Calculated properties

Calculations on Zn_Al (3-fold site) in hexagonal Al5Ba2SnSr3 in P-6m2, hexagonal (1/20 substitution) with r²SCAN yield a length of lattice vector a of 5.916 angstrom, a lattice constant c of 10.95 angstrom, an average bond length at the dopant site (3 nearest neighbors) of 2.643 angstrom and a ΔV_atom/V_atom of -0.266 %.